{"compound": "C2H8IN", "space_group": "C2/m, #12", "method": "ωB97X", "calculated minimum direct band gap [eV]": 10.08}